[DFT (r2SCAN)] Zr6O11 [Pmm2]: density = 5.95 g/cm³, energy above competing phases = 82 meV/atom, cohesive energy = 7.41 eV/atom
[r2SCAN+rVV10] Li12Cu10Te11 [C2]: density = 5.70 g/cm³, energy above competing phases = 31 meV/atom, cohesive energy = 3.32 eV/atom
[DFT (r2SCAN)] Sr2Nb2O7 [Cmc21]: density = 5.15 g/cm³, energy above competing phases = -9 meV/atom, cohesive energy = 6.50 eV/atom [measured: density = 5.206 g/cm³ (from XRD lattice parameters)]
[DFT (r2SCAN)] n = 3 Ruddlesden-Popper Ca4Ti3O10: density = 3.88 g/cm³, energy above competing phases = 7 meV/atom, cohesive energy = 6.40 eV/atom